Calculated properties

DFT (r2SCAN) predicts that SiC (P6<sub>3</sub>mc, #186) (6H phase, sheared along [2-1-10] on (0001), remaining stresses zero) (remark: this method missed its lab check) has a ratio of the ideal strength to the shear modulus of 0.199. DFT (r2SCAN) predicts that ZrO<sub>2</sub> (P2<sub>1</sub>/c, #14) (baddeleyite structure, a < b < c, β = 99°, (110)[001] shear, all other stress components relaxed) (remark: this method missed its lab check) has a ratio of the ideal strength to the shear modulus of 0.121.